{"compound": "PbHf₃Se₈", "space_group": "Cmmm", "system": "uniaxially strained by +1.5% along [010], zero transverse strain", "method": "SevenNet-l3i5 (machine-learned potential)", "E_strain [meV/atom]": 1.822, "tension-positive uniaxial stress [GPa]": 1.347}
{"compound": "wurtzite indium mononitride", "space_group": "P6₃mc", "system": "-1.2% (0001) biaxial strain", "method": "DFT-PBEsol", "E_strain [meV/atom]": 3.766, "mean in-plane stress σ_∥ (positive = tensile) [GPa]": -3.120}
{"compound": "orthorhombic dicalcium silicide", "space_group": "Pnma", "system": "-1% uniaxial strain parallel to [010]", "method": "SevenNet-0+D3(BJ) (machine-learned potential)", "E_strain [meV/atom]": 0.258, "tension-positive uniaxial stress [GPa]": -0.315}
{"compound": "Ta3Mo3ZnGe", "space_group": "R3", "system": "+1.6% uniaxial strain along [0001]", "method": "PET-OMAD-S (machine-learned potential)", "E_strain [meV/atom]": 2.534, "tension-positive uniaxial stress [GPa]": 3.273}